Simulation summary

DFT-LDA run on zirconium(IV) sulfide, 2D form, uniaxially strained by -0.75% along a shortest lattice vector finished: ionization energy = 6.44 eV
HSE06 hybrid DFT run on vanadium(IV) selenide, 2D form, in-plane strain: +1%, biaxial finished: ionization energy = 6.29 eV
HSE06 hybrid DFT run on MoS2, sheet, +1.5% biaxial strain in its plane finished: ionization energy = 6.36 eV
DFT (PBE) run on WSSe, sheet, -1% biaxial strain in its plane (remark: doubtful) finished: ionization energy = 5.02 eV
r2SCAN+D3(BJ) run on BiSbSe3, 2D form, uniaxially strained by -2% along a shortest lattice vector (remark: doubtful) finished: ionization energy = 5.83 eV
r2SCAN meta-GGA run on GeSb2Se4, 2D form, uniaxial ΔL/L0 = +2% along the in-plane direction orthogonal to a shortest lattice vector (remark: doubtful) finished: ionization energy = 4.98 eV
PBE0@PBE run on germanium(II) sulfide, 2D form, in-plane strain: -2.4%, biaxial finished: ionization energy = 5.84 eV
DFT (PBE) run on GeInSbTe4, sheet (remark: doubtful) finished: ionization energy = 4.91 eV
DFT (PBE) run on SnPtS3Se, sheet, +6% uniaxial strain along a shortest lattice vector, other dimensions held (remark: doubtful) finished: ionization energy = 6.22 eV
rev-vdW-DF2 run on GST-124, 2D form (remark: doubtful) finished: ionization energy = 5.29 eV
PW91 run on Ga2In2SeTe5, 2D form (remark: doubtful) finished: ionization energy = 4.05 eV
PBE+D3 run on BiSb5Te9, 2D form finished: ionization energy = 5.08 eV
HSE06 hybrid DFT run on BiCl3, sheet finished: ionization energy = 8.53 eV
DFT-LDA run on Bi4S3Se3, 2D form finished: ionization energy = 6.33 eV
DFT (PBEsol) run on CdZn3O4, sheet (remark: doubtful) finished: ionization energy = 5.30 eV
DFT (PBE) run on aluminium thiophosphate, 2D form finished: ionization energy = 6.19 eV
PBEsol+U run on CdMnCl4, 2D form, in-plane strain: +3.6%, biaxial finished: ionization energy = 7.48 eV
PBEsol0 run on boron monophosphide, 2D form finished: ionization energy = 5.80 eV
SCAN run on SnBiSbSe4, 2D form (remark: doubtful) finished: ionization energy = 5.59 eV
DFT (PBEsol) run on BN, sheet finished: ionization energy = 5.90 eV
DFT (PBE) run on InSe, sheet finished: ionization energy = 5.95 eV
DFT (PBEsol) run on gallium(II) telluride, 2D form, uniaxial strain of +3% in the sheet plane, transverse to the shortest primitive vector, no Poisson relaxation finished: ionization energy = 5.30 eV
HSE06 hybrid DFT run on molybdenum(IV) selenide, 2D form finished: ionization energy = 5.78 eV
DFT-LDA run on MgPb2O3, 2D form, same cell size and shape as MgSn2O3 finished: ionization energy = 4.92 eV
optB88-vdW run on Sc2SeTe2, 2D form (remark: doubtful) finished: ionization energy = 5.18 eV
HSE06@PBE run on CdSeMoO6, sheet finished: ionization energy = 9.67 eV
DFT (PBEsol) run on Bi4SeTe5, 2D form, uniaxial strain of +3.6% in the sheet plane, transverse to the shortest primitive vector, no Poisson relaxation finished: ionization energy = 5.42 eV
DFT-LDA run on GeTaVS6, 2D form, uniaxial strain of +6% in the sheet plane, transverse to the shortest primitive vector, no Poisson relaxation finished: ionization energy = 5.88 eV
DFT (PBE) run on WPCl, sheet, +2% biaxial strain in its plane (remark: doubtful) finished: ionization energy = 6.17 eV
HSE06@PBE run on GeSb2SeTe3, 2D form, in-plane strain: +2%, biaxial (remark: doubtful) finished: ionization energy = 4.94 eV
HSE06@PBE run on antimony(III) selenide, 2D form finished: ionization energy = 5.63 eV
PBE+D3(BJ) run on antimony tritelluride, 2D form finished: ionization energy = 4.90 eV